Computed values

[rSCAN] aluminium antimonide (AlSb), sheet: ionization energy = 5.2 eV
[LAK] Sn4ZrHfS12, sheet: ionization energy = 7.1 eV
[PBE] BiSb5Te9, sheet, +2% uniaxial strain in its plane, at right angles to a shortest lattice vector: ionization energy = 5.1 eV
[LDA] Zr2As2ClBr, sheet (remark: doubtful): ionization energy = 5.0 eV
[PBEsol] PtSnS4, sheet: ionization energy = 6.1 eV
[r2SCAN] ZrPbBr6, sheet, -1.5% biaxial strain in its plane: ionization energy = 7.2 eV
[PBE] molybdenum(IV) telluride (MoTe2), sheet: ionization energy = 4.9 eV
[PBEsol] Sn5CdO6, sheet (remark: doubtful): ionization energy = 5.2 eV
[r2SCAN] PbI2, sheet: ionization energy = 6.7 eV
[PBE0@PBE] ordered GaTe0.5Se0.5, sheet (remark: doubtful): ionization energy = 5.9 eV
[HSE06@PBE] ZrSnS4, sheet, +2.4% uniaxial strain in its plane, at right angles to a shortest lattice vector: ionization energy = 7.2 eV
[PW91] GeSSe, sheet (remark: doubtful): ionization energy = 6.1 eV
[PBEsol] Bi2PbTe4, sheet: ionization energy = 5.5 eV
[PBEsol] ordered InTe0.5Se0.5, sheet (remark: doubtful): ionization energy = 5.3 eV
[PBE0@PBE] moly disulfide (MoS2), sheet, on the lattice of MoSe2: ionization energy = 6.3 eV
[PBE+SOC] germanium(II) telluride (GeTe), sheet, -0.5% biaxial strain in its plane: ionization energy = 3.9 eV
[HSE06@PBE] Sn3ZrS8, sheet: ionization energy = 7.2 eV
[r2SCAN] ordered MoTe1.5S0.5, sheet, +1.2% biaxial strain in its plane (remark: doubtful): ionization energy = 4.9 eV
[r2SCAN] SnO, sheet: ionization energy = 5.8 eV
[RPBE] Ga3P2N, sheet: ionization energy = 4.9 eV
[HSE06] CrGaBr6, sheet: ionization energy = 7.7 eV
[PBE] MoWSe3Te, sheet, +1.5% uniaxial strain along a shortest lattice vector, other dimensions held (remark: doubtful): ionization energy = 5.3 eV
[r2SCAN] Sn2TiS3Se3, sheet, +1% uniaxial strain along a shortest lattice vector, other dimensions held (remark: doubtful): ionization energy = 6.4 eV
[PBEsol] Ga6TeSe3S2, sheet (remark: doubtful): ionization energy = 5.9 eV
[r2SCAN] Pd2TeSeS2, sheet, +1% biaxial strain in its plane (remark: doubtful): ionization energy = 5.5 eV
[HSE06@PBE] Al4TeSe2S, sheet, +3% biaxial strain in its plane (remark: doubtful): ionization energy = 6.1 eV
[PBE] GeSe, sheet, -1.5% biaxial strain in its plane: ionization energy = 4.7 eV
[revPBE+SOC] germanium(II) sulfide (GeS), sheet, -1.5% uniaxial strain along a shortest lattice vector: ionization energy = 5.1 eV
[LDA] AlNbAs2Br2, sheet, -1.6% biaxial strain in its plane (remark: doubtful): ionization energy = 5.4 eV
[PBEsol] GeBi2Te4, sheet, +1% uniaxial strain along a shortest lattice vector (remark: doubtful: the k-points may have missed a band edge, or a crossing of bands): ionization energy = 5.2 eV
[PBE] molybdenum(VI) sulfide (MoS3), sheet, -0.75% uniaxial strain along a shortest lattice vector (remark: doubtful: the cells may differ in a second way, such as a distortion that only some of them made, so their differences needn't come from the stated change): ionization energy = 6.6 eV
[HSE06@PBE] SnGeBi4Te8, sheet: ionization energy = 5.2 eV